alpha-cristobalite SiO2 (101) surface carrying 4.9 × 10¹⁴ single silanols/cm², band of the Si-O stretch of OH bonded to Hf and Si (one mode per cell) at the reacting site before the step O-HfCl3* + tBuOH → O-HfCl2(OtBu)* + HCl (earlier: HfCl4 binds at O-H and loses Cl as HCl), 1.6 nm² cell by rev-vdW-DF2 (remark: such values missed their lab check in r2SCAN+rVV10; less sure, as it couples to atoms that were held) → ω_harm 800 cm-1
O interstitial in 1:2:1 (In:Ga:Zn) amorphous In-Ga-Zn oxide, at a site where it rests at charge 0 as a peroxide ion, with O bonded to Ga at 1.87 Å, Zn at 2.22 Å, and O bonded to Zn at 1.96 Å, In at 2.15 Å by DD-PBE0 (remark: a learned potential made the glass; not checked against measurements, and a related check on crystals missed; one site in one model; includes a lasting rearrangement of the glass) → E_CBM - E(0/-2) 1.63 eV
Si3N4 (space group P31c), α-Si3N4-type structure, in tension along [0001], other stresses relaxed by r2SCAN → stored elastic energy at 1% elongation 1.4 meV/atom, stored elastic energy at 2.5% elongation 8.3 meV/atom, stored elastic energy at 5% elongation 32.2 meV/atom, stored elastic energy at 7.5% elongation 70.1 meV/atom, stored elastic energy at 10% elongation 120.4 meV/atom, stored elastic energy at 12.5% elongation 181.3 meV/atom
diffusion of the Si self-interstitial along the Σ9 (221)[1-10] symmetric tilt grain boundary in fluorite CoSi2 by RPBE (remark: not checked against measurements; the defect's lowest form includes an antisite, and might come apart) → defect formation energy at the boundary minus that of the same defect in bulk CoSi2 -0.31 eV